Task: estimate the PBEsol result for trigonal WZrC (P3m1).
Answer: density of states within about 0.2 eV of the Fermi energy 0.549 states/eV per atom and mean magnitude of the group velocity on the Fermi surface 2.074 10⁵ m/s

Q: What does TPSS give for HfNbN2 (P4/mmm) (+2% uniaxial strain along [100])?
A: The density of states within about 0.2 eV of the Fermi energy is 0.430 states/eV per atom.

Task: estimate the RPBE result for TiTaAl2 (I4/mmm).
Answer: density of states within about 0.2 eV of the Fermi energy 0.611 states/eV per atom and mean magnitude of the group velocity on the Fermi surface 4.290 10⁵ m/s

Task: estimate the r2SCAN result for orthorhombic Ag₃Sb (Pmmn).
Answer: density of states within about 0.2 eV of the Fermi energy 0.190 states/eV per atom

Task: estimate the r2SCAN result for tetragonal NiCo₂Si₆ (I4/mmm) (-2% uniaxial strain along [100]).
Answer: density of states within about 0.2 eV of the Fermi energy 0.230 states/eV per atom, energy relative to the unstrained structure 3.708 meV per atom and stress along the uniaxial loading direction (positive for tension) -4.513 GPa

Q: What does LDA give for trigonal TaPF (P3m1) (-1% uniaxial strain along [1-100])?
A: The density of states within about 0.2 eV of the Fermi energy is 0.624 states/eV per atom, the mean magnitude of the group velocity on the Fermi surface is 3.853 10⁵ m/s, the energy relative to the unstrained structure is 0.705 meV per atom and the stress along the uniaxial loading direction (positive for tension) is -1.500 GPa.

Q: What does PBE give for monoclinic PbHgBa (C2/m)?
A: The density of states within about 0.2 eV of the Fermi energy is 0.256 states/eV per atom.

Task: estimate the PBE result for trigonal ZrHfCN (P3m1).
Answer: density of states within about 0.2 eV of the Fermi energy 0.447 states/eV per atom, mean magnitude of the group velocity on the Fermi surface 3.918 10⁵ m/s, unscreened plasma energy averaged over polarisation directions 4.005 eV, in-plane Drude plasma frequency 3.328 eV, Drude plasma frequency for light polarized along c 5.097 eV and directionally averaged resistivity–mean free path product 14.17 10⁻¹⁶ Ω m²

Task: estimate the RPBE result for monoclinic ZnHgCaO₃ (Cm) (at 8 GPa) (remark: doubtful).
Answer: density of states within about 0.2 eV of the Fermi energy 0.024 states/eV per atom

Q: What does optB86b-vdW give for orthorhombic W₂VSi₆ (Fmmm)?
A: The density of states within about 0.2 eV of the Fermi energy is 0.320 states/eV per atom.

Task: estimate the LDA result for AlNbAs2Cl2 (P2/m) (on the lattice of AlNbAs2Br2).
Answer: density of states within about 0.2 eV of the Fermi energy 0.500 states/eV per atom

Task: estimate the PBE result for a sheet of SnGeS2TeSe (+1% uniaxial strain in its plane, at right angles to a shortest lattice vector) (remark: doubtful).
Answer: density of states within about 0.2 eV of the Fermi energy 0.230 states/eV per atom

Q: What does LDA give for orthorhombic WTaN₂ (Pmm2)?
A: The density of states within about 0.2 eV of the Fermi energy is 0.399 states/eV per atom and the mean magnitude of the group velocity on the Fermi surface is 5.060 10⁵ m/s.

Task: estimate the PW91 result for fcc palladium.
Answer: density of states within about 0.2 eV of the Fermi energy 2.213 states/eV per atom and mean magnitude of the group velocity on the Fermi surface 2.728 10⁵ m/s

Task: estimate the PBE result for monoclinic SnRuSr₂O₆ (C2/m) (-0.5% uniaxial strain along [100]).
Answer: density of states within about 0.2 eV of the Fermi energy 0.478 states/eV per atom, spin polarisation near the Fermi level -99.88 % and highest spin magnetic moment among all atomic sites 1.449 Bohr magnetons

Task: estimate the PW91 result for TiTa3 (R-3m) (on the lattice of TiMo3).
Answer: density of states within about 0.2 eV of the Fermi energy 1.377 states/eV per atom and mean magnitude of the group velocity on the Fermi surface 4.534 10⁵ m/s